Computed values

Calculations on Co12 Fe1 Pt3 [P4/mmm] with PBEsol yield a density of 12.24 g/cm³, a mean distance to the nearest neighbour of 2.504 Å, a lattice constant a of 3.577 Å, a lattice constant c of 14.30 Å and a mean distance from the Co site to its 12 nearest neighbours of 2.529 Å. With rev-vdW-DF2, we obtain for Hf2 Se6 Sn1 [C2/m] (remark: doubtful: the gap is so narrow that the bands may be inverted) a mean electron effective mass of 0.70 m_e.